{"formula": "Cd2HgTe3", "case": "(100) film, about 14 Å thick ({11-20} on the underlying hexagonal axes), with Se for the outermost Te", "xc": "HISS", "ionization energy [eV]": 6.07}
{"formula": "Pb2SeTe", "sg": "R3m", "case": "(11-20) surface, 6.5 Å film", "xc": "DFT-PBEsol", "ionization energy [eV]": 4.54}
{"formula": "(110) Ga₂GeSe surface", "sg": "I4̄2d, no. 122", "case": "film 8.1 angstroms in thickness", "xc": "vdW-DF-cx", "ionization energy [eV]": 4.75}
{"formula": "(110) CuBi₃O₆ surface", "sg": "P2/m, no. 10", "case": "film 9.5 angstroms in thickness", "xc": "DFT-r2SCAN", "ionization energy [eV]": 5.42}
{"formula": "(100) Sr₂ScO₃Cl surface", "sg": "P4/nmm, no. 129", "case": "film 4.1 angstroms in thickness", "xc": "DFT-HSE06", "ionization energy [eV]": 6.30}
{"formula": "W₂SnS₄Se₂", "case": "2D form", "xc": "DFT-PBEsol", "remark": "doubtful", "ionization energy [eV]": 5.42}
{"formula": "(010) KNa₂P surface", "sg": "Pmmn, no. 59", "case": "film 12.8 angstroms in thickness", "xc": "PBEsol+D3(BJ)-ATM", "ionization energy [eV]": 2.65}
{"formula": "(100) copper iron tin sulfide surface", "sg": "I4̄2m, no. 121", "case": "film 13.5 angstroms in thickness", "xc": "DFT-HSE06", "remark": "not the ground state", "ionization energy [eV]": 5.82}
{"formula": "(100) CdHgOSe surface", "sg": "Pca2₁, no. 29", "case": "film 6.7 angstroms in thickness", "xc": "DFT (LDA)", "ionization energy [eV]": 5.65}
{"formula": "germanium phosphide", "sg": "R3m, no. 160", "case": "2D form, N = 2 layers", "xc": "HSE12", "ionization energy [eV]": 5.76}
{"formula": "CdClI", "sg": "P21/m", "case": "sheet, 2 layers", "xc": "r2SCAN+D3(BJ)+SOC", "ionization energy [eV]": 6.52}
{"formula": "AsSeCl", "case": "v_Cl× in a sheet, 36 atoms/cell", "xc": "HSEsol", "remark": "doubtful", "ionization energy [eV]": 5.53}